Computed values

Task: estimate the r2SCAN meta-GGA result for rhombohedral Li2MgGeCl6 (#146).
Answer: calculated least direct gap 4.30 eV

Task: estimate the r2SCAN meta-GGA result for Mg2Rh5AlB2 (P4/mbm).
Answer: calculated band gap 0.00 eV

Q: What does r2SCAN meta-GGA give for Dy<sub>6</sub>Ni<sub>2</sub>Ga (Immm)?
A: The absorption of a small sphere in water (400 to 700 nm) is 18 μm²/μm³ and the absorption of a small sphere in water (700 to 1350 nm) is 5.0 μm²/μm³.

Q: What does r2SCAN meta-GGA give for BaMg<sub>2</sub>AuGa (I4mm)?
A: The colour CIELAB (L*) is 83, the colour CIELAB (a*) is 2, the colour CIELAB (b*) is 0.00 and the colour CIELAB (C*) is 2.

Q: What does r2SCAN meta-GGA give for Sr<sub>2</sub>Pd<sub>4</sub>SnSb<sub>3</sub> (P-4m2)?
A: The width of hyperbolic range is 0.00 eV and the mean interband ε2 from 800 to 2500 nm is 28.

Task: estimate the r2SCAN meta-GGA result for LuAuGe (P6<sub>3</sub>mc).
Answer: absorption of a small sphere in water (400 to 700 nm) 8.3 μm²/μm³ and absorption of a small sphere in water (700 to 1350 nm) 2.4 μm²/μm³

Task: estimate the r2SCAN meta-GGA result for CaAu4ZnGa2 (R-3m).
Answer: plasma frequency 6.18 eV, rms Fermi velocity 9.77 ×10⁵ m/s, resistivity times mean free path 12.9 ×10⁻¹⁶ Ω m², lowest plasma frequency 3.87 eV, highest plasma frequency 7.06 eV and resistivity times mean free path along best axis 10.2 ×10⁻¹⁶ Ω m²

Task: estimate the r2SCAN+rVV10 result for C<sub>17</sub>H<sub>16</sub>O<sub>3</sub> (P2<sub>1</sub>).
Answer: mean Bader charge (C) 0.15 e, mean Bader charge (H) 0.06 e and mean Bader charge (O) -1.18 e

Task: estimate the r2SCAN meta-GGA result for Zr<sub>2</sub>Al<sub>4</sub>C<sub>5</sub> (R-3m).
Answer: plasma frequency 2.32 eV, rms Fermi velocity 3.71 ×10⁵ m/s, resistivity times mean free path 40.2 ×10⁻¹⁶ Ω m², lowest plasma frequency 1.06 eV, highest plasma frequency 2.74 eV and resistivity times mean free path along best axis 30.2 ×10⁻¹⁶ Ω m²

Task: estimate the r2SCAN meta-GGA result for Ca<sub>2</sub>Cu<sub>3</sub>P<sub>4</sub> (Ibam).
Answer: volume 16.7 Å³/atom

Task: estimate the r2SCAN meta-GGA result for Y2PtGe (P21/m).
Answer: states at the Fermi level 0.18 per eV per atom

Task: estimate the r2SCAN meta-GGA result for CaCuMg<sub>14</sub>O<sub>16</sub> (Pmmm).
Answer: electron density of states mass 8.7 m_e, effective density of conduction states at 300 K 6.5e+20 per cm³, distance to the next conduction band of its spin 3.07 eV, hole mass 3.6 m_e, hole density of states mass 3.9 m_e and effective density of valence states at 300 K 1.9e+20 per cm³